DFT results

tetragonal GaAl$_{3}$N$_{4}$ (space group I$\bar{4}$2m)
functional: r²SCAN
remark: doubtful
m$_{e}$*: 0.38 mₑ

rhombohedral KS$_{3}$Br (space group R3m)
functional: GGA-PBEsol
remark: doubtful
m$_{e}$*: 2.17 mₑ